crystal  symmetry  case  theory  result
Sr2Au3Ge  R-3m, no. 166  -  DFT-LDA  density of states within about 0.2 eV of the Fermi energy 0.412 states/eV per atom
BaAg2Sn2  I4/mmm  +1.5% biaxial strain in the (100) plane, other dimensions held  GGA-PBEsol  density of states within about 0.2 eV of the Fermi energy 0.374 states/eV per atom; strain energy 4.982 meV per atom; avg. in-plane stress (+ = tension) 1.965 GPa
ordered Si1.5Ge0.5C  Imm2, no. 44  -  HSE  density of states within about 0.2 eV of the Fermi energy 0.112 states/eV per atom
Au3Ag4  Immm, no. 71  +3.6% uniaxial strain along [010]  HSEsol  density of states within about 0.2 eV of the Fermi energy 0.206 states/eV per atom; strain energy 4.194 meV per atom; uniaxial tensile stress (negative in compression) 2.360 GPa
YNi4Sn  Cmmm, no. 65  -  LDA (VWN)  density of states within about 0.2 eV of the Fermi energy 0.767 states/eV per atom
TaWAl  Fmm2  -  HSE  density of states within about 0.2 eV of the Fermi energy 0.278 states/eV per atom
MnNi3Ga2  P-3m1, no. 164  -1.5% biaxial strain in the (0001) plane  AM05  density of states within about 0.2 eV of the Fermi energy 0.588 states/eV per atom; spin polarization P close to the Fermi level -23.44 %; largest local spin magnetic moment μ_spin 3.277 μB
ScC2  P6/mmm, no. 191  on the lattice of ScB2  r²SCAN  density of states within about 0.2 eV of the Fermi energy 0.466 states/eV per atom; average v_F 6.316 10⁵ m/s
MnPb2  I4/mcm  +4.5% shear strain between [110] and [001]  DFT-LDA  density of states within about 0.2 eV of the Fermi energy 0.764 states/eV per atom; largest local spin magnetic moment μ_spin 3.539 μB
HfSn2Te6  P-3m1, no. 164  +1% biaxial strain in the (0001) plane  BEEF-vdW  density of states within about 0.2 eV of the Fermi energy 0.371 states/eV per atom; strain energy 1.479 meV per atom; avg. in-plane stress (+ = tension) 0.688 GPa
PbO2  C2/m, no. 12  -  r2SCAN-L  density of states within about 0.2 eV of the Fermi energy 0.139 states/eV per atom
In2CO  R-3m, no. 166  -  r²SCAN  density of states within about 0.2 eV of the Fermi energy 0.100 states/eV per atom
Mn2N  P63/mmc, no. 194  at 4 GPa  WC  density of states within about 0.2 eV of the Fermi energy 0.838 states/eV per atom
Cu2Ag  P4/nmm, no. 129  -  PBEsol+SOC  density of states within about 0.2 eV of the Fermi energy 0.308 states/eV per atom
PdPtH6  R-3, no. 148  +1.6% biaxial strain in the (10-10) plane, other dimensions held  GGA-PBEsol  density of states within about 0.2 eV of the Fermi energy 0.132 states/eV per atom; strain energy 1.166 meV per atom; avg. in-plane stress (+ = tension) 1.389 GPa
SrNiAgZn2  Cmcm, no. 63  -  GGA-PBEsol  density of states within about 0.2 eV of the Fermi energy 0.522 states/eV per atom; G_H 20.13 GPa; polycrystalline Young's modulus (Hill) 55.06 GPa; ν_VRH 0.368; polycrystalline longitudinal elastic wave velocity v_l 3.793 km s⁻¹; isotropic aggregate V_S 1.736 km s⁻¹
Zr2CuAl  I4/mmm, no. 139  -  TM  density of states within about 0.2 eV of the Fermi energy 0.650 states/eV per atom; average v_F 3.373 10⁵ m/s
La3AsS2  Immm, no. 71  -  HSE  density of states within about 0.2 eV of the Fermi energy 0.356 states/eV per atom; G_H 45.91 GPa; polycrystalline Young's modulus (Hill) 115.6 GPa; ν_VRH 0.259; polycrystalline longitudinal elastic wave velocity v_l 4.940 km s⁻¹; isotropic aggregate V_S 2.818 km s⁻¹
NbNiCuIn  F-43m, no. 216  -  rSCAN  density of states within about 0.2 eV of the Fermi energy 0.527 states/eV per atom; average v_F 3.856 10⁵ m/s
HfNb3C2N2  Pmmm, no. 47  -  optB86b-vdW  density of states within about 0.2 eV of the Fermi energy 0.397 states/eV per atom
Mn2FeCo  Pmm2, no. 25  at 4 GPa  OFR2  density of states within about 0.2 eV of the Fermi energy 1.092 states/eV per atom; average v_F 2.847 10⁵ m/s
Co2N  Pnnm, no. 58  +2.4% biaxial strain in the (001) plane  LDA (VWN)  density of states within about 0.2 eV of the Fermi energy 0.898 states/eV per atom
A15 Ta3Au  Pm-3n  -  rev-vdW-DF2  density of states within about 0.2 eV of the Fermi energy 1.488 states/eV per atom
AlNb2C2  Immm, no. 71  -  HSEsol+SOC  density of states within about 0.2 eV of the Fermi energy 0.339 states/eV per atom